Simulation summary

Within MACE-MPA-0 (machine-learned potential), NiPdZn10 (Imm2) (+2.25% uniaxial strain along [010]) is found to have an energy relative to the unstrained cell of 2.048 meV/atom and a uniaxial stress, positive in tension of 2.017 GPa. Ti3Te4 (R-3m) was studied in rev-vdW-DF2, where its density of states within about 0.2 eV of the Fermi level equals 1.185 states/eV per atom, its spin polarisation near the Fermi level equals 51.18 % and its largest spin moment on one atom equals 0.894 μB. Within PBEsol, Ga2AlP2As (I4/mmm) (on the lattice of In2AlP2As) is found to have a mean distance to the nearest neighbour of 2.652 Å and a mean distance from the Ga site to its 6 nearest neighbours of 2.708 Å. Within Stillinger-Weber (force field), Hg2Cd3Se4Te (Imm2, no. 44) (+1% isotropic strain within the (100) plane) is found to have a volume of 29.3 Å³ per atom.